First-principles data

compound	system	functional	remark	log10 of the forward rate constant in s⁻¹ (200 °C)	log10 of the forward rate constant in s⁻¹ (300 °C)	log10 of the forward rate constant in s⁻¹ (400 °C)
reaction Ir(cod)(Cp)* → Ir(Cp)* + cod* on Ir(211) precovered with 5.5 H per nm²	1.82 nm² cell, cod: 1,5-cyclooctadiene	harmonic transition-state theory on rev-vdW-DF2	this method missed its lab check on clean surfaces' barriers; an adsorbate's ring lies on the surface, and has nearly left its metal; the barrier may be far too high, as the path may not begin at the reactant's lowest pose; DFT didn't follow the whole path; may be too fast, as any rise to the separated fragments isn't counted	-2.9	0.5	2.8